DFT results

Ge dangling bond (backed by two Si and one Ge) with P in place of the Ge near the interface of SiO2 on relaxed Si0.5Ge0.5(001), located in Si0.5Ge0.5, interface 1 at a distance of 0.9 Å by HSE (remark: one site in one model; not checked against measurements) → passivation reaction energy (negative if exothermic) exchanging atoms with black P and Ge (Fermi level at mid-gap of Si0.5Ge0.5) -1.01 eV